DFT results

Within PET-OMAD-S (machine-learned potential), substitutional gallium in diamond cubic Si (#227) (1 out of 32) is found to have an energy of substitution of 0.31 eV.
Within DFT (LDA), aluminum-site tin in GaAlO₃ (#161) (1 out of 8) (remark: doubtful: it includes the strain energy of another functional's geometry) is found to have an energy of substitution of 7.12 eV.
Nickel-site lithium (4-fold site) in NiGa₂O₄ (#160) (1 out of 4) was studied in DFT-PBE (remark: doubtful), where its energy of substitution equals -2.90 eV.
Cadmium-site aluminum in CdIn₂O₄ (#141) (1 out of 4) was studied in DFT-PBEsol (remark: doubtful), where its energy of substitution equals -2.95 eV.
Iron-site molybdenum in Ni₃Fe (#139) (1 out of 8) was studied in DFT-PBEsol (remark: doubtful), where its energy of substitution equals 0.17 eV.
Within DFT-PBEsol, Pb substituting for Al (site 2 of 2) in In3Al2NAs4 (Cm) (1 in 6) (remark: doubtful) is found to have an energy of substitution of 1.74 eV.
Aluminum-site zinc (next to 9 Al and 2 Ru) in RuCuAl₁₂ (#38) (1 out of 48) was studied in DFT-PBEsol, where its energy of substitution equals 0.16 eV.
Within r²SCAN+rVV10, gallium-site silicon (next to 1 As, 1 P and 2 Sb) in Ga₂Al₄As₂PSb₃ (#6) (1 out of 4) (remark: doubtful: it includes the strain energy of another functional's geometry) is found to have an energy of substitution of 1.44 eV.